Simulation summary

Al2 Pd1 (Fm3̄m) by AM05 => DOS within ~0.4 eV of EF 0.394 states/eV per atom
Au1 Pd2 Sb1 Sn1 (P3m1), substitutional Ga on the Sn site, substitution level 1/6 by r2SCAN meta-GGA => DOS within ~0.4 eV of EF 0.355 states/eV per atom
Al11 Ti4 Zn1 (P4mm) by r²SCAN+SOC => DOS within ~0.4 eV of EF 0.337 states/eV per atom
Mg2MnRh3 (P4/mmm), neutral Mn-on-Rh antisite (8-fold site), 24-atom cell by r2SCAN meta-GGA => DOS within ~0.4 eV of EF 0.598 states/eV per atom, DOS spin polarization near EF -4.02 %, total magnetic moment per cell 4.679 μB, maximum site-projected spin moment 4.249 μB
HfZr2Co (Cmc21) by r2SCAN meta-GGA => DOS within ~0.4 eV of EF 1.145 states/eV per atom, ΔE_mix vs. Cmcm Zr₃Co and Cmcm Hf₃Co 1.462 meV atom⁻¹
Rh2Te (P31m) by r²SCAN+SOC => DOS within ~0.4 eV of EF 0.612 states/eV per atom
As1 P1 Sb2 Zr4 (P3̄m1), neutral Zr monovacancy (3-fold site), 32 atoms/cell by HSE06 hybrid DFT => DOS within ~0.4 eV of EF 0.365 states/eV per atom
Hf8Al2C3N3 (P-3m1), neutral N vacancy (site 1 of 2), 48-atom cell by DFT (PBEsol) => DOS within ~0.4 eV of EF 0.297 states/eV per atom
Mn4Ir7Ge6 (Im-3m), Cu substituting for Ir (6-fold site), 1 in 14 by DFT (PBEsol) (remark: not the ground state) => DOS within ~0.4 eV of EF 0.571 states/eV per atom, DOS spin polarization near EF 12.53 %, total magnetic moment per cell 32.7 μB, maximum site-projected spin moment 3.770 μB
Ba2Pt2InPbGe4 (P4mm) by r2SCAN meta-GGA => DOS within ~0.4 eV of EF 0.349 states/eV per atom
Ge1 N1 Ti3 (Cmcm), neutral C interstitial, 30 atoms/cell by r²SCAN+D3(BJ) => DOS within ~0.4 eV of EF 0.488 states/eV per atom
Al1 Ga1 N2 V12 (R3̄) by DFT (PBEsol) => DOS within ~0.4 eV of EF 0.977 states/eV per atom, ΔE_mix vs. R3̄ V₆GaN and R3̄ V₆AlN -0.790 meV atom⁻¹
Ge1 Ni3 (P6₃/mmc), neutral antisite Ni on the Ge sublattice, 24 atoms/cell by HSEsol => DOS within ~0.4 eV of EF 0.367 states/eV per atom, DOS spin polarization near EF -25.90 %, maximum site-projected spin moment 1.130 μB
Au4 Cu1 In1 Sn6 (R3) by PBEsol+D3(BJ) => DOS within ~0.4 eV of EF 0.393 states/eV per atom
Hf1 Se2 Te2 Zr1 (P3̄m1), substitutional Bi on the Se site (next to 3 Hf), substitution level 1/16 by rVV10 => DOS within ~0.4 eV of EF 0.272 states/eV per atom
omega-phase Ti, Rh substitutional (11-fold site), substitution level 1/36 by DFT (PBEsol) => DOS within ~0.4 eV of EF 1.204 states/eV per atom
Cu8 Mg3 Y1 (P1), neutral antisite Mg on the Cu sublattice (site 1 of 4), 36 atoms/cell by r2SCAN meta-GGA => DOS within ~0.4 eV of EF 0.430 states/eV per atom
Cu2 Fe1 Ge3 (Cmmm) by r2SCAN meta-GGA => DOS within ~0.4 eV of EF 0.475 states/eV per atom, DOS spin polarization near EF -15.01 %, maximum site-projected spin moment 1.968 μB
Hf3FeCo2 (P-3m1), neutral Hf-on-Co antisite (site 2 of 3), 36-atom cell by r2SCAN meta-GGA => DOS within ~0.4 eV of EF 0.530 states/eV per atom, DOS spin polarization near EF 39.53 %, total magnetic moment per cell 13.8 μB, maximum site-projected spin moment 1.322 μB
1T-PdTe₂, substitutional Ir on the Pd site, x_Ir = 16.7% by r2SCAN meta-GGA => DOS within ~0.4 eV of EF 0.408 states/eV per atom
C8 Hf3 Nb1 Ta4 (P2/m), substitutional Si on the C site (next to 3 Hf, 1 Nb and 2 Ta), substitution level 1/16 by BEEF-vdW => DOS within ~0.4 eV of EF 0.287 states/eV per atom
γ-TiAl, substitutional Rh on the Ti site, x_Rh = 12.5% by DFT-LDA => DOS within ~0.4 eV of EF 0.923 states/eV per atom
Mg3Y4Ir (P4/mmm), neutral Y-on-Ir antisite, 32-atom cell by EV93 => DOS within ~0.4 eV of EF 0.926 states/eV per atom
Hf3Ti3C2N4 (P3m1) by MS0 => DOS within ~0.4 eV of EF 0.304 states/eV per atom
B13 C2 (R3̄m) by SCAN => DOS within ~0.4 eV of EF 0.221 states/eV per atom
S2 Ta1, substitutional Bi on the S site in a sheet, substitution level 1/24 by optPBE-vdW => DOS within ~0.4 eV of EF 0.360 states/eV per atom
Ag1 Mg1 Sn1 (I4/mmm), neutral B interstitial, 30 atoms/cell by HSE06 hybrid DFT => DOS within ~0.4 eV of EF 0.314 states/eV per atom
Fe6 Ni2 Pd1 Pt1 (P4mm), substitutional Cr on the Fe site (site 3 of 6), x_Cr = 8.33% by WC (remark: doubtful: the run may have ended in a false, metastable or unconverged electronic or spin state) => DOS within ~0.4 eV of EF 1.001 states/eV per atom, DOS spin polarization near EF -25.73 %, total magnetic moment per cell 35.26 μB
Ca1 Si4 Sr1 (P3̄m1), substitutional Na on the Ca site, substitution level 1/4 by HSE06 hybrid DFT => DOS within ~0.4 eV of EF 0.133 states/eV per atom
La5 P4 Sb1 (C2/m), neutral La monovacancy (next to 6 P), 30 atoms/cell by DFT (PBEsol) => DOS within ~0.4 eV of EF 0.535 states/eV per atom
Au1 La4 Pt3 (Pmm2) by WC => DOS within ~0.4 eV of EF 0.763 states/eV per atom
Pt2 Se4 Te2 V1 (C2/m), substitutional Bi on the Te site, substitution level 1/6 by vdW-DF2 => DOS within ~0.4 eV of EF 0.474 states/eV per atom, DOS spin polarization near EF 40.94 %, total magnetic moment per cell 3.82 μB, maximum site-projected spin moment 1.508 μB